Task: estimate the r2SCAN with HSE06 band edges result for F on O's site in La2O2Te (I4/mmm) (in the growth that favours it most) (remark: further charges may be stable).
Answer: energy of formation for net charge +1 with the electron chemical potential at the VBM -2.10 eV

Q: What does r²SCAN give for the (111) surface of ScTiRu2 (Fm-3m) (ending in Ru over Ti)?
A: The electron work function is 4.17 eV.

Task: estimate the r2SCAN with HSE06 band edges result for N incorporated on the O sublattice in rhombohedral ordered Ga1.5Al0.5O3 (R-3) (on the 18f position with (x, y, z) = (0.0, 0.3, 0.38)) (remark: further charges may be stable).
Answer: (3+/2+) level relative to the valence band maximum 1.09 eV, (3+/2+) level's depth below the conduction band minimum 4.19 eV, (2+/1+) level relative to the valence band maximum 1.33 eV, (2+/1+) level's depth below the conduction band minimum 3.94 eV, (1+/0) level relative to the valence band maximum 1.41 eV and (1+/0) level's depth below the conduction band minimum 3.87 eV

Q: What does PBE0 give for a pair made of Ge incorporated on the Al sublattice and Zr incorporated on the Al sublattice in AlN (aluminum nitride)?
A: The complex binding energy for Ge_Al¹⁺ + Zr_Al¹⁺ -> (Ge_Al-Zr_Al)²⁺ (positive = bound) is -0.56 eV, the complex binding energy for Ge_Al¹⁻ + Zr_Al¹⁺ -> (Ge_Al-Zr_Al)⁰ (positive = bound) is 1.20 eV and the complex binding energy for Ge_Al¹⁻ + Zr_Al⁰ -> (Ge_Al-Zr_Al)¹⁻ (positive = bound) is 1.30 eV.

Task: estimate the r²SCAN result for a triclinic La(H2PO2)3(001) slab (P-1) (terminated by O over H2P and H, from the bulk band edges).
Answer: valence band maximum below the vacuum level 7.34 eV

Task: estimate the r2SCAN with HSE06 band edges result for S on P's site in YZnPO (R-3m) (remark: further charges may be stable).
Answer: (1+/1-) level relative to the valence band maximum 1.79 eV and (1+/1-) level's depth below the conduction band minimum 0.25 eV

Task: estimate the r2SCAN+rVV10 result for orthorhombic InSn2SbTe5 (Cmc2_1).
Answer: formation energy from the elements -0.25 eV atom⁻¹

Q: What does r²SCAN give for a C49 HfSi2(001) slab (Cmcm) (terminated by a half-occupied layer of HfSi2 over HfSi2)?
A: The half the trace of the surface stress tensor (tensile positive) is 1.7 N/m.